crystal & theory & remark & result \\
\hline
O2 on Co(0001), bare & r2SCAN (our DFT code) & - & dissociation barrier of O$_2$ 0.00 eV; reaction energy for dissociative O$_2$ adsorption -5.25 eV; WF before O$_2$ adsorption 5.07 eV \\
chemisorbed O on 1 ML of Mo on Au-covered Ag(111) & the mean of r2SCAN and BEEF-vdW & - & E$_{ads}$(O) at 1/4 ML -4.65 eV; change in surface work function upon adsorption of 1/4 ML -0.39 eV; layer inversion energy for the two outermost layers under adsorbed oxygen 1.7 eV atom⁻¹ \\
sample 4 of Si$_{0.5}$Ge$_{0.5}$ contacted by amorphous Ti$_{0.33}$(Si,Ge)0.67 with the Si atom at site 1 of plane 5 (adjacent to 1 Ge and 3 Si) replaced by Se & HSE06 + spin-orbit coupling & - & E$_{seg}$ relative to the bulk -0.21 eV; change in electron Schottky barrier height -0.629 eV \\
Si hopping along CH2(for O)-Si⁴⁺-O at a Si(001)/SiO2 interface, model A (around 7: Si-O-Si 131° and 134°) & HSE06 (CP2K, on relaxed structures, arrangements: 3, test path: True) & - & migration energy barrier 0.9 eV \\
S-doped Mo Σ5(310) grain boundary (interstitial site 3, 2× cell) & LDA (CP2K, on a learned potential's structure, grid ry: 600, mesh ang: 28, transmission mesh ang: 130) & - & GB resistance-area product (RA) 0.875 fΩ m² \\
O$_2$ on Pt(111) under +2% strain, precovered with 3/8 ML O away from the pair & the mean of r2SCAN and BEEF-vdW & - & dissociation barrier of O$_2$ 0.45 eV; reaction energy for dissociative O$_2$ adsorption -0.89 eV; WF before O$_2$ adsorption 6.05 eV \\
O on Sc–Lu–Sc(0001) & r2SCAN (our DFT code, free layers: 2, k points: 12, layers: 4, spin orbit: False) & a layer is far from its own lattice & E$_{ads}$(O) at 1/4 ML -6.84 eV \\
second configuration of the (10$\bar{1}$4) grain boundary in ruthenium & r2SCAN (VASP, on a learned potential's structure, cutoff ev: 450, mesh ang: 32, semicore: True) & - & grain boundary energy 1.922 J/m² \\
Σ5(310) grain boundary of W doped interstitially with C at site 1 & r2SCAN (our DFT code, on a learned potential's structure, mesh ang: 24) & - & segregation energy normalized by the number of defects -2.72 eV; grain boundary energy -0.35 J/m² \\
the insertion of Al(CH3) into H3Ge-OH & ωB97M-V (PySCF) & - & well depth of the reactant complex 42.43 kJ/mol \\
Ge hopping along O-Si⁴⁺-O in amorphous SiO2 with an oxygen vacancy (around 9: Si-O-Si 118° and 126°) & HSE & - & formation energy (reference: atom in c-Si) 6.75 eV; total-energy change for the migration step -1.31 eV; migration energy barrier 0 eV \\
oxygen on a monolayer of Mo on W(110), after 13.6 L of O2 at 350 K & r2SCAN (VASP) & - & adsorption energy of the last O atoms added -4.20 eV; average adsorption energy per O atom -4.40 eV \\
oxygen on the (111) face of thorium subjected to -3% strain & BEEF-vdW (VASP, free layers: 2, k points: 12, layers: 4, spin orbit: False) & may be unconverged & change in surface work function upon adsorption of 1/4 ML 0.05 eV \\
(10$\bar{1}$4) grain boundary in ruthenium where O occupies void 1 and N occupies void 3 & LDA (CP2K, on a learned potential's structure) & - & GB resistance-area product (RA) 0.724 fΩ m² \\
O adlayer on a monolayer Re film on the Ru(0001) substrate & the mean of r2SCAN and BEEF-vdW & - & E$_{ads}$(O) at 1/4 ML -3.36 eV; adsorption energy E$_{ads}$ of the O added between 1/4 and 1/2 ML -3.24 eV; ΔE$_{ads}$(O, 1/2 → 1 ML) -2.93 eV; change in surface work function upon adsorption of 1/4 ML -0.01 eV; layer inversion energy for the two outermost layers under adsorbed oxygen 0.084 eV atom⁻¹ \\
Σ27(115) grain boundary in Ir with P at interstitial site 1 and H at interstitial site 3 & PET-MAD (a learned potential) & - & segregation energy normalized by the number of defects -1.37 eV; grain boundary energy 0.35 J/m²; excess volume ΔV/A 0.695 Å \\
oxygen on a monolayer of Ni on Co(0001) & the mean of r2SCAN and BEEF-vdW & - & E$_{ads}$(O) at 1/4 ML -2.15 eV; adsorption energy E$_{ads}$ of the O added between 1/4 and 1/2 ML -1.19 eV; ΔE$_{ads}$(O, 1/2 → 1 ML) 0.29 eV; change in surface work function upon adsorption of 1/4 ML 1.02 eV; ω$_⊥$ of adsorbed O at θ = 1/4 ML 496 cm⁻¹; layer inversion energy for the two outermost layers under adsorbed oxygen -0.12 eV atom⁻¹ \\
Al substituting for Ge in plane 5 (site 3, 1 Ge and 3 Si neighbors) at the a-Ti$_{0.50}$(Si,Ge)0.50/Si$_{0.5}$Ge$_{0.5}$ interface, sample 13 & r²SCAN & - & volume change on adding the dopant -2.56 Å3; residual energy after dopant removal 7e-05 eV; unrecovered volume change after removing the dopant (magnitude) 0.16 Å3 \\
(10$\bar{1}$3) grain boundary in Ru with O at interstitial sites 1 and 3 & r2SCAN (our DFT code, on a learned potential's structure) & - & GB resistance-area product (RA) 0.84 fΩ m² \\
O$_2$ on a Rh monolayer on Re(0001) with 1/4 ML of preadsorbed O & the mean of r2SCAN and BEEF-vdW & - & dissociation barrier of O$_2$ 0.00 eV; reaction energy for dissociative O$_2$ adsorption -1.74 eV; WF before O$_2$ adsorption 5.95 eV \\
Σ17(530) CSL boundary in Mo (second configuration) missing one host atom each at the expanded and compressed sites & PET-MAD (a learned potential, relaxed ang: 6.5) & - & segregation energy normalized by the number of defects -2.81 eV; grain boundary energy 1.789 J/m²; excess volume ΔV/A 0.172 Å \\
sample 4 of the contact of amorphous Ti$_{0.33}$Si$_{0.67}$ on silicon with Si replaced by In at plane 2, site 2 (4 Si neighbours) & HSE06 + spin-orbit coupling & - & E$_{seg}$ relative to the bulk -0.86 eV; change in electron Schottky barrier height 0.290 eV \\
sample 17 of the contact of amorphous Ti$_{0.50}$Si$_{0.50}$ on silicon with Si replaced by Sb at plane 3, site 1 (4 Si neighbours) & HSE06 + spin-orbit coupling & - & E$_{seg}$ relative to the bulk -0.45 eV; change in electron Schottky barrier height -0.428 eV \\
arsenic incorporated in the film on the silicon site surrounded by 1 titanium and 3 silicon atoms (site 1) in sample 4 of silicon contacted with amorphous Ti$_{0.50}$Si$_{0.50}$ & HSE06 (VASP, unrelaxed, datasets: semicore, k points: 2) & - & E$_{seg}$ relative to the bulk -0.76 eV; change in electron Schottky barrier height -0.148 eV \\
O-doped Cu Σ5(210) grain boundary (interstitial site 1, 2× cell) & r²SCAN & - & segregation energy normalized by the number of defects -1.17 eV; grain boundary energy 0.35 J/m²; excess volume ΔV/A 0.550 Å; GB resistance-area product (RA) 0.614 fΩ m² \\
oxygen on the (111) face of iridium subjected to +5% strain & r2SCAN (VASP, free layers: 3, k points: 12, layers: 7) & - & E$_{ads}$(O) at 1/4 ML -2.22 eV; adsorption energy E$_{ads}$ of the O added between 1/4 and 1/2 ML -1.58 eV \\
B dopant occupying Si site 2 in the film of an a-Ti$_{0.33}$(Si,Ge)0.67-on-Si$_{0.5}$Ge$_{0.5}$ contact (coordination 2 Ti + 1 Ge + 2 Si, sample 2) & HSE06 + spin-orbit coupling & - & E$_{seg}$ relative to the bulk -0.42 eV; change in electron Schottky barrier height 0.04 eV \\
sample 3 of the Si$_{0.5}$Ge$_{0.5}$/amorphous Ti$_{0.62}$(Si,Ge)0.38 junction with Si replaced by In at site 1 of plane 1 (neighbour shell of 3 Ti, 2 Ge and 1 Si) & r2SCAN (our DFT code, unrelaxed, k points: 2, spin orbit: False) & - & E$_{seg}$ relative to the bulk -0.54 eV; change in electron Schottky barrier height 0.027 eV \\
Ga hopping along Si⁰-Si³⁺-O at a Si(110)/SiO2 interface, model E (entry 2: Si-Si 2.30 Å, Si-O-Si 121°) with charge +1 & HSE & - & E$_{form}$ vs. the atom in crystalline Si and a host of equal charge -0.91 eV; total-energy change for the migration step -0.280 eV; migration energy barrier 0.22 eV \\
Σ = 3 (111) boundary in copper with one S_Cu per 4× cell at the site of large free volume & LDA (VASP, on a learned potential's structure, mesh ang: 32) & - & segregation energy normalized by the number of defects 0.0600 eV; grain boundary energy 0.0700 J/m² \\
S hopping along Ge(for Si⁰)-Si¹⁺-O at a Si(110)/SiO2 interface, model C (entry 45: Si-Si 2.39 Å, Si-O-Si 141°) & r2SCAN (VASP, on a learned potential's structure, repeats: 2x2x1, spin orbit: False) & - & formation energy (reference: atom in c-Si) -0.56 eV \\
Ga_Si at the a-Ti$_{0.50}$Si$_{0.50}$/Si contact (sample 14, plane 2, site 3, neighbours: 2 Ti, 4 Si) & r²SCAN & - & volume change on adding the dopant 0.877 Å3; residual energy after dopant removal 0.00045 eV; unrecovered volume change after removing the dopant (magnitude) 0.21 Å3 \\